Computed values

With PBEsol, we obtain for AgScS2 in I-42d an E_f of -1.10 eV per atom. Calculations on Sc3Sb2Te in P-3m1, No. 164 with HSE06 yield an E_f of -1.21 eV per atom. Calculations on Ag4Au2InSn in P3m1 (1 + 1 superlattice) with PBEsol+D3(BJ) (remark: doubtful: it includes the strain energy of another functional's geometry) yield an E_f of 0.05 eV per atom. Calculations on MgAgHf2Zr2Pd2 in P4mm (1 + 1 superlattice) with LDA (remark: doubtful: it includes the strain energy of another functional's geometry) yield an E_f of -0.40 eV per atom.